Computed values

Ga2NAs [#26], neutral As-on-Ga antisite (site 2 of 2), 32-atom simulation cell by OFR2 → density of states N(E) averaged over approximately E_F ± 0.4 eV 0.038 states/eV per atom
Ge2SiC [#160], neutral vacant Ge site (4-fold site), 28-atom simulation cell by PBEsol (remark: doubtful: the average over energy may be far from the value at the Fermi level itself, and can even change the other way) → density of states N(E) averaged over approximately E_F ± 0.4 eV 0.137 states/eV per atom